Calculated properties

Task: estimate the HSE06//r²SCAN+rVV10 result for the removal of one surface atom as SrF2(g) on SrO-terminated tetragonal SrTiO3(001), initially bare, with 5.0 O per nm² each replaced by 2 F (surface area of 1.21 nm² per cell) (remark: not checked against measurements; a rebuilt layer, which a real surface needn't reach; an upper bound).
Answer: ΔE_rem (minimum over sites found, any ligands supplied by the surface) 4.40 eV

Task: estimate the HSE06-D3//r²SCAN+rVV10 result for SiH2I2 adsorbed on the clean β-Si3N4(0001) surface (non-dissociative adsorption, θ = 0.67 nm⁻²) (remark: not checked against measurements; the surface is metastable, as it has a lower form; at best metastable, as a reacted form is lower in r2SCAN+rVV10).
Answer: energy of adsorption, negative when adsorption is favorable -1.84 eV

Task: estimate the HSE06-D3(BJ)//r²SCAN+rVV10 result for the reaction Al* + 3 F* + Al(CH3)3(g) → Al vacancy + AlF2(CH3)(g) + AlF(CH3)2(g) at a top Al atom (originally bonded to 3 F and 3 O) on fluorinated α-Al2O3(0001) with 10.2×10¹⁴ F/cm² (with surface reconstruction, 1.37 nm² surface cell) (remark: r2SCAN+rVV10 missed its lab check on which materials etch; the surface has many rebuilt forms, and lower ones may exist).
Answer: overall reaction energy per removed atom 4.15 eV

Task: estimate the r²SCAN+rVV10 result for BaZrO3 perovskite (2 In_Zr + 1 O vacancy per 8 f.u.) (most stable configuration found, fully relaxed cell, orthorhombic Pmm2) (remark: not checked against measurements; its symmetry isn't settled).
Answer: average Ba bond length 2.952 Å, smallest nearest-neighbor distance around Ba 2.824 Å, Ba-site ECoN 11.3, largest deviation of Ba from its ideal lattice site 0.07 Å, average Zr bond length 2.096 Å and smallest nearest-neighbor distance around Zr 2.074 Å

Task: estimate the DD-PBE0 on HSE06 geometries result for the Al_Hf-Si_Hf associate in o-HfO2 (space group Pca21) (charge 0, spin 1/2, about C1 symmetry, nucleus: Hf with 7 O at 2.05 to 2.41 Å, 2.41 Å from the atom with the most spin) (remark: a lower, rearranged state exists; the electron may be partly the host's own).
Answer: spin density integrated over the atom's Voronoi cell -0.005 electrons

Task: estimate the r²SCAN result for Ru (space group Fm-3m) (uniaxial strain ⊥ (100), zero transverse strain) (remark: run without spin, though a magnetic state lies lower at the highest stress).
Answer: length of the most stretched Ru–Ru bond at 0% tensile strain 2.676 Å, length of the most stretched Ru–Ru bond at 1.2% tensile strain 2.692 Å, length of the most stretched Ru–Ru bond at 3% tensile strain 2.717 Å and length of the most stretched Ru–Ru bond at 6% tensile strain 2.758 Å

Task: estimate the r²SCAN result for SiGe:V (F-43m, [V] = 1.5×10²¹ cm⁻³, 6.25% of the Si sublattice) (ordered alloy, periodic dopants in charge state q = 0, undoped lattice parameters from r2SCAN, w/o SOC) (remark: not checked against measurements).
Answer: energy of the L valley above the CBM (undoped) 0.421 eV

Task: estimate the ωB97X-D3(BJ) result for the gas-phase ligand-exchange reaction Hf(CH3)2F2 + Al(CH3)3 → Hf(CH3)3F + Al(CH3)2F.
Answer: new Hf–C bond length in the first product 2.21 Å, Mayer bond index for the Hf-C bond formed in the first product 1.00, Hirshfeld charge of Hf in the first product 0.84 e, r_Al–F (new bond in product 2) 1.67 Å, Mayer bond order between the newly bonded Al and F atoms in the second product 1.06 and Hirshfeld atomic charge of Al in the second reaction product 0.65 e

Q: What does ωB97M(2) with measured sublimation enthalpies and rev-vdW-DF2's formation energy of the solid give for the reaction Ni(CH2CHCH2)Cp(g) + 2 SiH3CH3(g) → NiSi2(s) + CpH(g) + 3/2 C2H2(g) + 7/2 H2(g) + 2 CH3(g) (remark: the same calculation in ωB97M-V missed its lab check)?
A: The enthalpy of reaction at 298 K is 6.77 eV.

Q: What does PBE0-D3(BJ)/SMD//B3LYP-D4 give for the aqueous cleavage of the Si-O bond of SiH(GeH3)2-OH (a cluster model of SiGe) by water (helped by H3PO4) (3 further explicit waters, etchant at 1 mol/L, associative path) (remark: this method missed its lab check)?
A: The largest free energy barrier at 25 °C measured from the reactants or any preceding minimum is 69.2 kJ/mol and the log10(k_Eyring/s⁻¹) per bond at 25 °C with 1 mol/L etchant is 0.7.

Q: What does DD-PBE0 on HSE06 geometries give for the Li_Ga-Li_i associate in monoclinic Ga2O3 (charge 0, spin 1/2, on the Ga site with 4 O at a mean 1.84 Å, about C1 symmetry, nucleus: Ga with 6 O at 1.93 to 2.06 Å, 2.0 Å from the atom with the most spin) (remark: a lower, rearranged state exists)?
A: The e²qQ/h for ⁶⁹Ga is 11.6 MHz and the spin density integrated over the atom's Voronoi cell is -0.006 electrons.

Task: estimate the ωB97M-V/SMD//B3LYP-D4 result for the reaction of the SiCN model cluster Si(CH3)2(NH2)-NHSiH3 with OH⁻ and N(CH3)4⁺ in water that breaks the Si–N bond (associative mechanism, 3 additional explicit waters, preformed etchant complex at 1 mol/L) (remark: this method missed its lab check).
Answer: ΔGRC relative to isolated reactants (T = 25 °C) 20.7 kJ/mol, G_rel of the 1st TS (forming Si–O bond, 25 °C, zero at separated reactants) 63.9 kJ/mol, free energy ΔG of the reaction intermediate referenced to infinitely separated reactants (adduct, 25 °C) 59.3 kJ/mol, relative Gibbs energy of TS2 (Si-N cleavage and H transfer, 25 °C, separated reactants = 0) 79.5 kJ/mol and relative free energy of the product complex (PC) at 25 °C, with the sum of the isolated reactants set to zero -24.6 kJ/mol